Simulation summary

Task: estimate the r2SCAN result for a Ga atom (with a share of the trapped electrons; neighbours O at 1.84, 1.85, 1.86 and 1.89 Å; nearest metal Ga at 2.96 Å; 2.4 Å from the defect) at an O vacancy (charge 0; the missing O was bonded to 1 In, 1 Ga and 1 Zn; nearest metals Zn at 1.7 Å, In at 1.8 Å, Ga at 2.4 Å, Zn at 2.9 Å and In at 3.2 Å) in amorphous InGaZnO_x (In/Ga/Zn molar ratio 2/1/2) (remark: a learned potential made the glass).
Answer: increase in s-electron count within the atomic sphere relative to the same atom without the defect 0.05